Fe2 Ni3 O24 P6 V1 [R3, #146] | r2SCAN+U | 3d-projected electron count per Ni site in the occupied bands: 8.1 | occupied Ni 3d band center relative to the Fermi level: -2.55 eV | 3d-projected electron count per Fe site in the occupied bands: 5.6 | occupied Fe 3d band center relative to the Fermi level: -7.05 eV | 3d-projected electron count per V site in the occupied bands: 2.9 | occupied V 3d band center relative to the Fermi level: -4.94 eV
Hg1 K2 S4 Ti1 [I-4, #82] | r2SCAN+rVV10 shifted to the HSE06 gap | n(E ⊥ c) at 589 nm: 2.68 | index of refraction for c-polarized light (589 nm): 2.92